DFT results

an adlayer of NiCp on Ni/Si-terminated NiSi(010) (axes b < a < c) (slab cell with a surface area of 1.73 nm²) was studied in rev-vdW-DF2 (remark: not checked against measurements; a forced packing, past saturation), where its mean formation energy per adsorbate (4.6 per nm², against Ni(s), CH4(g) and H2(g)) equals 5.30 eV and its mean formation energy per adsorbate (5.2 per nm², against Ni(s), CH4(g) and H2(g)) equals 5.80 eV. Within DD-r²SCAN, the (Na(Ca)–H(i)) defect complex in fluorite CaF2 (global-minimum configuration found for each charge state) (remark: not checked against measurements) is found to have a relaxation volume (charge 0) of 3.6 Å³, a slope of the formation energy with tensile biaxial strain in the (001) plane (charge 0, minimum over orientations) of -69 meV/%, a slope of the formation energy with tensile biaxial strain in the (001) plane (charge 0, maximum over orientations) of -11 meV/%, a slope of the formation energy with tensile strain under uniaxial stress along [110] (charge 0, minimum over orientations) of -48 meV/% and a slope of the formation energy with tensile strain under uniaxial stress along [110] (charge 0, maximum over orientations) of 10 meV/%. Within r²SCAN on HSE06 geometries, Lu on Hf's site next to a vacancy of O in monoclinic HfO2 (space group P21/c) (charge 0, spin 1/2, on the O site with 3 Hf at a mean 2.08 Å, about C1 symmetry, nucleus: Hf with 7 O at 2.04 to 2.25 Å, 3.38 Å from the atom with the most spin) (remark: hardly checked against measurements for such a metal; the orbital term is left out, and may be large; the isotropic part lacks core polarization) is found to have an isotropic ¹⁷⁷Hf hyperfine coupling a of 16.4 MHz and an axial ¹⁷⁷Hf hyperfine coupling b (A∥ = a + 2b) of 0.43 MHz. Within r²SCAN molecular dynamics, one impact of a neutral 35 eV Ar atom on pristine MgO(100) (θ = 0°, impact point 0.1 Å from the topmost atom, O, trajectory 0.09 Å from top-level O and 0.10 Å from Mg lying 2.1 Å beneath the top, T = 0 K, depth measured downward from the host's top atom, negative above it) (remark: one trajectory, not a mean) is found to have a depth of the projectile (at 48.2 fs) of -0.42 Å, a depth of the projectile (at 78.8 fs) of -0.97 Å, a depth of the projectile (at 99.1 fs) of -1.57 Å, a depth of the projectile (at 116.6 fs) of -2.26 Å, a depth of the projectile (at 142.9 fs) of -3.54 Å and a depth of the projectile (at 155.7 fs) of -4.18 Å.